We ran r²SCAN on an O atom (bonded to 2 In and 2 Zn; 2.68 Å from the defect) at interstitial H (charge -1; as H on metal; nearest metals Zn at 1.6 Å, Zn at 1.8 Å, Zn at 2.3 Å, Zn at 3.1 Å and In at 3.3 Å) in In-Zn-O in the amorphous phase (In:Zn at. ratio 1:2) (remark: such values missed their lab check; a learned potential made the glass; usually not the lowest form at this charge; includes a lasting rearrangement of the glass) and found that its ¹⁷O NMR quadrupolar coupling parameter C_Q is 3.00 MHz and its quadrupolar asymmetry parameter η$_{Q}$ is 0.51.